Computed values

formula, case, method, remark, result
formation of [Cu(C6H5O3)(H2O)4]⁺ from [Cu(H2O)6]²⁺ and C6H5O3⁻ with release of 2 H2O in aqueous solution, "ligand, in any protonation state: maltolate", ωB97M-V/SMD//B3LYP-D4 with no outer waters, this method missed its lab check; the method's mean absolute error on like measurements is 9.3 log units, decadic logarithm of the complexation constant at 25 °C 19.8; standard Gibbs energy of reaction (ΔrG°) at 25 °C -113.1 kJ/mol
aqueous equilibrium [Ag(C2O4)(H2O)2]⁻ + C2O4²⁻ ⇌ [Ag(C2O4)2(H2O)]³⁻ + H2O, "ligand, in any protonation state: oxalate", PBE0-D3(BJ)/SMD//B3LYP-D4 with 12 explicit outer waters, the same calculation in ωB97M-V/SMD missed its lab check; the method's mean absolute error on like measurements is 3.3 log units, decadic logarithm of the complexation constant at 25 °C -1.3